Computed values

1. MnGaNO in Pca21, on the lattice of ZnGaNO: PBEsol+DMFT largest lasting moment of a d shell in the paramagnet 4.779 μB, largest instantaneous moment of a d shell 4.801 μB
2. V3Hf4Ga in Pmmm, No. 47: PBEsol+DMFT largest lasting moment of a d shell in the paramagnet 1.673 μB, largest instantaneous moment of a d shell 2.404 μB